Simulation summary

compound & space group & case & functional & remark & result \\
\hline
alpha-GaN & - & H_i-V_Ga pair, in its lowest form at each charge & HSE06 & not checked against measurements & ΔEf (q = -1, EF = E_VBM) at a hydrostatic volume change ΔV/V0 = -1.5% 37 meV; ΔEf (q = -1, EF = E_VBM) at a hydrostatic volume change ΔV/V0 = +1.5% -54 meV; ΔE_form (-2% biaxial strain, (001) plane, q = -1, EF at VBM) -70 meV; ΔE_form (+2% biaxial strain, (001) plane, q = -1, EF at VBM) -217 meV; change in defect formation energy at -1% strain under uniaxial stress along [100] for charge state -1, most favorable orientation, Fermi level at the VBM -48 meV; change in defect formation energy at +1% strain under uniaxial stress along [100] for charge state -1, most favorable orientation, Fermi level at the VBM -46 meV \\
rock-salt TiC & - & Pt_Ti & PBEsol & not checked against measurements & ΔEf at a hydrostatic volume change ΔV/V0 = -1.5% 30 meV; ΔEf at a hydrostatic volume change ΔV/V0 = +1.5% -27 meV; strain-induced change in formation energy, (001) biaxial strain of -2% 77 meV; strain-induced change in formation energy, (001) biaxial strain of +2% -42 meV; change in defect formation energy at -1% strain under uniaxial stress along [100] 14 meV; change in defect formation energy at +1% strain under uniaxial stress along [100] -10 meV \\
HfO2 & Pca21 & F on O's site next to a vacancy of Hf, in its lowest form at each charge & HSE06 & not checked against measurements & ΔEf (q = -1, EF = E_VBM) at a hydrostatic volume change ΔV/V0 = -1.5% 94 meV; ΔEf (q = -1, EF = E_VBM) at a hydrostatic volume change ΔV/V0 = +1.5% -105 meV; ΔE_form (-2% biaxial strain, (001) plane, q = -1, EF at VBM) -122 meV; ΔE_form (+2% biaxial strain, (001) plane, q = -1, EF at VBM) -66 meV; change in defect formation energy at -1% strain under uniaxial stress along [100], charge state -1, Fermi level at the VBM -71 meV; change in defect formation energy at +1% strain under uniaxial stress along [100], charge state -1, Fermi level at the VBM 56 meV \\
hexagonal La2O3 & P-3m1, trigonal & H_i-Ge_La pair, in its lowest form at each charge & HSE06 & not checked against measurements & ΔEf (q = +2, EF = E_VBM) at a hydrostatic volume change ΔV/V0 = -1.5% 55 meV; ΔEf (q = +2, EF = E_VBM) at a hydrostatic volume change ΔV/V0 = +1.5% -68 meV; ΔE_form (-2% biaxial strain, (001) plane, q = +2, EF at VBM) -338 meV; ΔE_form (+2% biaxial strain, (001) plane, q = +2, EF at VBM) 370 meV; change in defect formation energy at -1% strain under uniaxial stress along [100] for charge state +2, most favorable orientation, Fermi level at the VBM 19 meV; change in defect formation energy at +1% strain under uniaxial stress along [100] for charge state +2, most favorable orientation, Fermi level at the VBM 19 meV \\